DFT results

crystal; symmetry; functional; result
AgKRbSb; P2_1/m, #11; r2SCAN+rVV10; "per-atom electron population of the occupied Rb(4p) states 6.0; rubidium 4p band centre (filled states only, valence band top at zero) -11.91 eV; per-atom electron population of the occupied K(3p) states 6.0; potassium 3p band centre (filled states only, valence band top at zero) -14.52 eV; per-atom electron population of the occupied Ag(4d) states 9.9; silver 4d band centre (filled states only, valence band top at zero) -3.88 eV"
CoY6Sb2; P-62m, #189; r2SCAN+rVV10; "per-atom electron population of the occupied Sb(5p) states 3.8; centroid of the occupied Sb 5p PDOS (EF = 0) -3.11 eV"